TASK gives an N vacancy near the interface of Al2O3 on Al0.25Ga0.75N(0001) (1.5 Å into the Al0.25Ga0.75N from interface 1, the Ga face, (0001), of Al0.25Ga0.75N against Al2O3) (remark: one site in one model; a metastable level in HSE06; the defect moves or rebonds away from this site; the same calculation in HSE06 missed its lab check) a +2/+1 CTL relative to the Al0.25Ga0.75N VBM of 1.14 eV.

TASK gives a gallium dangling bond bonded to three N with Si substituted for the gallium atom, near the interface of Si3N4 on the polar faces of Al0.25Ga0.75N (interface 1: metal-face Al0.25Ga0.75N(0001)/Si3N4, 0.6 Å into Al0.25Ga0.75N) (remark: one site in one model; the same calculation in HSE06 missed its lab check) a +1/0 CTL relative to the Al0.25Ga0.75N VBM of 2.24 eV.

HSE predicts that interstitial O at the interfaces of SiO2 on both polar surfaces of Al0.25Ga0.75N (5.7 Å into the amorphous SiO2 from interface 2, the N face, (000-1), of Al0.25Ga0.75N against SiO2, bonded to 1 O + 1 Si at charge +1, bonded to 1 Ga + 1 Si at charge -2) (remark: one site in one model; includes a wider rearrangement of the stack; the defect moves or rebonds away from this site; not converged with the cell's size; its depth differs with its charge; this method missed its lab check) has a 0/-2 CTL relative to the Al0.25Ga0.75N VBM of 2.42 eV, an E_c − E(0/-2), Al0.25Ga0.75N of 1.30 eV, an E(0/-2) − E_V, with E_V of amorphous SiO2 of 3.25 eV and an E_CBM(a-SiO2) − ε(0/-2) of 4.22 eV.

HSE gives V_Al near the Al0.25Ga0.75N/GaN(0001) interface, with the Al0.25Ga0.75N pseudomorphic (d = 6.1 Å into Al0.25Ga0.75N from interface 2, (000-1) N-face of GaN abutting Al0.25Ga0.75N, NN: 4 N) (remark: one site in one model; this method missed its lab check) a -1/-2 CTL relative to the Al0.25Ga0.75N VBM of 2.01 eV and an E_c − E(-1/-2), Al0.25Ga0.75N of 1.70 eV.